DFT results

| Formula | Symmetry | System | Functional | Remark | Average electron effective mass [m0] | measured |
|---|---|---|---|---|---|---|
| WMoS2Se2 | Cm | -0.75% (100) biaxial strain | LDA | - | 0.60 | - |
| La2Zr2O7 pyrochlore | - | -2.4% strain applied along the [001] axis | SCAN | - | 1.02 | - |
| cubic AlLaO3 | Pm-3m | +2% strain applied along the [110] axis | r2SCAN+D3(BJ)-ATM+SOC | - | 0.54 | - |
| Ga2AlBAs4 | Pm | - | PBE | - | 0.20 | - |
| Pb3SnTi2O9 | Pmm2 | - | PBEsol | - | 0.58 | - |
| cubic CsPbBr3 | Pm-3m | strained +3% in shear between [110] and [001] | PBEsol+D3(BJ) | doubtful: the result may have an error that comes from the set-up or the analysis | 0.22 | - |
| ordered Ge0.5Si0.5O2 | Cc | - | PBEsol | - | 0.57 | - |
| Ga6PAs5 | P3m1 | +1.2% (10-10) biaxial strain | PBEsol | - | 0.03 | - |
| TiSnSi2O8 | P-4m2 | - | PBEsol | doubtful | 1.15 | - |
| Cs2PbMgBr6 | Pmm2 | - | PBE | - | 0.27 | - |
| zinc-blende GaP | F-43m | +1% biaxial strain in the (110) plane | LDA | doubtful | 0.19 | GaP (F-43m): electron mass 0.25 m_e (n-type, cyclotron mass, B along [100], pulsed-field cyclotron resonance) |
| Al3PAs2 | P3m1 | strained +3% in shear between [11-20] and [0001] | PBE | - | 0.34 | - |
| Ga2AlBP4 | Pmm2 | - | r2SCAN+D3(BJ) | - | 0.34 | - |
| Cu6TaNbTe8 | P-42m | - | PBEsol | doubtful | 0.96 | - |
| In2GaP3 | Imm2 | - | PBEsol | - | 0.07 | - |
| ordered Sn0.25Ge0.75Se | Pm | - | GLLB-SC | - | 0.24 | - |